Simulation summary

[DFT-r2SCAN] Sr2CuGa7 (P-4m2, no. 115): plasma frequency = 4.63 eV, rms Fermi velocity = 7.32 ×10⁵ m/s, resistivity times mean free path = 17.9 ×10⁻¹⁶ Ω m², lowest plasma frequency = 3.12 eV, highest plasma frequency = 5.22 eV, resistivity times mean free path along best axis = 14.6 ×10⁻¹⁶ Ω m²
[DFT-r2SCAN] CaZn2Ge2 (C2/m, no. 12): electrons per atom (filled shells, Zn 3d) = 10, band centre from the Fermi level (filled shells, Zn 3d) = -8.08 eV, electrons per atom (filled shells, Ge 4s) = 1.6, band centre from the Fermi level (filled shells, Ge 4s) = -9.23 eV, electrons per atom (filled shells, Ge 4p) = 3.9, band centre from the Fermi level (filled shells, Ge 4p) = -3.43 eV
[DFT-r2SCAN] Mg2AlSi2 (P-1, no. 2): mean Bader charge (Mg) = 1.56 e, mean Bader charge (Al) = 1.49 e, mean Bader charge (Si) = -2.30 e
[r2SCAN+rVV10] Ba2NiBi5 (I4mm, no. 107): states at the Fermi level per eV per atom of its element (Ba 5d) = 0.29, states at the Fermi level per eV per atom of its element (Ni 3d) = 0.46, states at the Fermi level per eV per atom of its element (Bi 6s) = 0.028, states at the Fermi level per eV per atom of its element (Bi 6p) = 0.47
[DFT-r2SCAN] GeF3 (R-3, no. 148): hole mass (in the ab plane) = 5.3 m_e, hole mass (along c) = 2.0 m_e
[r2SCAN+rVV10] Ba2(C2HO4)2(C2O4)·2H2O (P21/c, no. 14): gap slope with pressure = -48.8 meV/GPa, computed gap slope with log volume = 1.54 eV, computed least direct gap slope with log volume = 1.26 eV, hydrostatic bulk modulus = 31.6 GPa
[DFT-HSE06] Cs2NaRuOF5 (I4mm, no. 107): computed band gap = 3.36 eV
[DFT-r2SCAN] Ca4RuN4 (P-1, no. 2): net moment = 0.00 μB per atom